First-principles data

monoclinic SnMoSe4 (space group Cm) was studied in LDA, where its lowest zone-center optical phonon frequency (negative if imaginary) equals 58.19 cm^-1.